First-principles data

| compound | space group | system | method | remark | result |
|---|---|---|---|---|---|
| Cd2Cl6Hg | Immm | - | LDA | doubtful | directional harmonic mean hole mass ⟨1/mh*⟩⁻¹ 1.082 m0 |
| Ba2O6PbTi | Amm2 | - | PBE | doubtful | directional harmonic mean hole mass ⟨1/mh*⟩⁻¹ 1.248 m0 |
| ordered RbAuI2.5Cl0.5 | Cm | -2% biaxial strain parallel to (100) | r2SCAN | - | directional harmonic mean hole mass ⟨1/mh*⟩⁻¹ 0.273 m0; E(ε) − E(0) 3.693 meV/atom; ⟨σ∥⟩ (tension positive) -0.752 GPa |
| GeO3Ti | Pm-3m | - | PBE | doubtful | directional harmonic mean hole mass ⟨1/mh*⟩⁻¹ 1.747 m0 |
| As2B7N2P3 | Imm2 | - | SCAN | - | directional harmonic mean hole mass ⟨1/mh*⟩⁻¹ 0.300 m0 |
| MgI2O6 | P21 | +6.75% shear strain between [010] and [001] | LDA | doubtful | directional harmonic mean hole mass ⟨1/mh*⟩⁻¹ 2.360 m0 |
| Mg2O3Zn | P-3m1 | -1% biaxial strain parallel to (11-20) | WC | - | directional harmonic mean hole mass ⟨1/mh*⟩⁻¹ 1.061 m0 |
| HfSiC2 | P3m1 | - | RPBE | - | directional harmonic mean hole mass ⟨1/mh*⟩⁻¹ 0.885 m0 |
| ordered Sn2.25Si0.75O4 | C222 | +3% biaxial strain parallel to (001) | r2SCAN | doubtful | directional harmonic mean hole mass ⟨1/mh*⟩⁻¹ 3.315 m0 |
| ordered Si0.5Ge2.5N4 | Pm | +0.8% biaxial strain parallel to (001) | r2SCAN | doubtful | directional harmonic mean hole mass ⟨1/mh*⟩⁻¹ 1.671 m0 |
| ordered ZnS0.25Se0.375Te0.375 | Pm | biaxially strained by -4.5% in the (001) plane, cell otherwise fixed | PBE | - | directional harmonic mean hole mass ⟨1/mh*⟩⁻¹ 0.263 m0; E(ε) − E(0) 45.08 meV/atom; ⟨σ∥⟩ (tension positive) -6.968 GPa |
| ordered Mg0.375Zn0.625O | Pm | uniaxial [001] strain of -1% | PBE | - | directional harmonic mean hole mass ⟨1/mh*⟩⁻¹ 0.812 m0 |
| ordered Ge0.75Si0.25O2 | C2/m | [100], [010] shear strain component = +1.5% | PBEsol | - | directional harmonic mean hole mass ⟨1/mh*⟩⁻¹ 1.276 m0; E(ε) − E(0) 1.010 meV/atom; tangential stress 2.415 GPa |
| LaLuO3 | P3m1 | - | LDA (VWN) | doubtful | directional harmonic mean hole mass ⟨1/mh*⟩⁻¹ 1.147 m0 |
| ordered LaAl0.5Ga0.5O3 | R-3 | at 15 GPa | PBEsol | doubtful | directional harmonic mean hole mass ⟨1/mh*⟩⁻¹ 1.191 m0 |
| AuSSbSe | R3m | at 3 GPa | PBE+D3 | - | directional harmonic mean hole mass ⟨1/mh*⟩⁻¹ 0.512 m0 |
| ordered PbS0.2Te0.8 | I4/mmm | [001], [100] shear strain component = +2.25% | PBE | - | directional harmonic mean hole mass ⟨1/mh*⟩⁻¹ 0.132 m0; E(ε) − E(0) 0.719 meV/atom; tangential stress 0.305 GPa |
| TaNb2VO10 | P-4 | - | PBE | - | directional harmonic mean hole mass ⟨1/mh*⟩⁻¹ 1.832 m0 |
| Al2BN4Sc | P3m1 | - | revTPSS | - | directional harmonic mean hole mass ⟨1/mh*⟩⁻¹ 1.015 m0 |
| ordered PbZr0.5Hf0.5O3 | R3m | - | PBEsol | - | directional harmonic mean hole mass ⟨1/mh*⟩⁻¹ 0.832 m0 |
| GaO3Sc | Cm | [001], [010] shear strain component = +3.6% | PBEsol | doubtful | directional harmonic mean hole mass ⟨1/mh*⟩⁻¹ 2.078 m0 |
| Sr2HfTiO6 | Amm2 | +1.5% shear strain between [001] and [100] | PBEsol | doubtful | directional harmonic mean hole mass ⟨1/mh*⟩⁻¹ 1.347 m0 |
| CdAlGaS4 | I-4 | - | rev-vdW-DF2 | - | directional harmonic mean hole mass ⟨1/mh*⟩⁻¹ 0.498 m0 |
| AsO6PbSb | P-31c | +1.2% biaxial strain parallel to (0001) | LDA | - | directional harmonic mean hole mass ⟨1/mh*⟩⁻¹ 0.664 m0; E(ε) − E(0) 3.540 meV/atom; ⟨σ∥⟩ (tension positive) 3.521 GPa |